Simulation summary

Formula & Symmetry & System & Theory & Spin polarisation in the vicinity of the Fermi level [%] & Maximum atom-resolved spin moment [Bohr magnetons] \\
\hline
Mg$_{15}$Co & P$\bar{6}$m2, #187 & zinc incorporated on the magnesium sublattice (site 5 of 5), 1 in 45 & AM05 & -29.36 & 1.141 \\